Calculated properties

Q: What does r2SCAN meta-GGA give for amorphous In_1Ga_1Zn_2O_x (remark: a learned potential made the glass)?
A: The proportion of O atoms with CN = 2 is 0 %, the proportion of O atoms with CN = 3 is 43 %, the proportion of O atoms with CN = 4 is 57 % and the proportion of O atoms with CN = 5 is 0 %.

Q: What does r2SCAN meta-GGA give for amorphous indium-gallium oxide with a cation ratio of In:Ga = 3:1 (remark: a learned potential made the glass)?
A: The proportion of O atoms with CN = 2 is 0 %, the proportion of O atoms with CN = 3 is 44 %, the proportion of O atoms with CN = 4 is 55 % and the proportion of O atoms with CN = 5 is 0 %.

Task: estimate the r2SCAN meta-GGA result for amorphous indium-niobium oxide with a cation ratio of In:Nb = 5:1 (remark: a learned potential made the glass; not checked against measurements).
Answer: proportion of O atoms with CN = 2 6 %, proportion of O atoms with CN = 3 53 %, proportion of O atoms with CN = 4 40 % and proportion of O atoms with CN = 5 0 %

Task: estimate the r2SCAN meta-GGA result for amorphous In-Hf-Zn oxide (In:Hf:Zn = 3:1:2) (remark: a learned potential made the glass; not checked against measurements).
Answer: proportion of O atoms with CN = 2 0 %, proportion of O atoms with CN = 3 28 %, proportion of O atoms with CN = 4 69 % and proportion of O atoms with CN = 5 2 %

Q: What does r2SCAN meta-GGA give for amorphous InGaZnO4 of low density (5.24 g/cm³) (remark: a learned potential made the glass)?
A: The proportion of O atoms with CN = 2 is 0 %, the proportion of O atoms with CN = 3 is 66 % and the proportion of O atoms with CN = 4 is 33 %.

Task: estimate the r2SCAN meta-GGA result for amorphous In-Ga oxide (In:Ga = 1:1) (remark: a learned potential made the glass).
Answer: proportion of O atoms with CN = 2 0 %, proportion of O atoms with CN = 3 67 %, proportion of O atoms with CN = 4 32 % and proportion of O atoms with CN = 5 0 %

Q: What does r2SCAN meta-GGA give for amorphous indium-germanium oxide with a cation ratio of In:Ge = 5:1 (remark: a learned potential made the glass; not checked against measurements)?
A: The proportion of O atoms with CN = 2 is 2 %, the proportion of O atoms with CN = 3 is 58 %, the proportion of O atoms with CN = 4 is 40 % and the proportion of O atoms with CN = 5 is 0 %.